## orthorhombic Sm2Ir3Ga9 [Cmcm], (110) face
r²SCAN results
surface energy: 1.38 J/m²

## rhombohedral Sr5Al9 [R-3m]
r²SCAN results
bulk modulus: 46 GPa

## rhombohedral Ca2Ir3O8 [R-3m]
r²SCAN results
remark: the magnetic order is undecided
net moment: 0.08 μB per atom

## orthorhombic beryllium chromite [Pnma]
r²SCAN+rVV10 results
bulk modulus: 228 GPa

## monoclinic Al4SiO8 [C2/m], (20-1) face
PBEsol results
ionization potential: 8.17 eV

## cubic MgZn26S27 [F-43m]
r²SCANh results
computed band gap: 3.40 eV

## cubic Co2VGe [Fm-3m]
r²SCAN results
density: 8.55 g/cm³
energy above competing phases: 37 meV/atom
cohesive energy: 4.74 eV/atom
states at Fermi level: 0.73 per eV per atom

## Ba2Ho(BO3)2Cl [P21/m]
HSE06 results
remark: 4f levels left out
computed band gap: 5.87 eV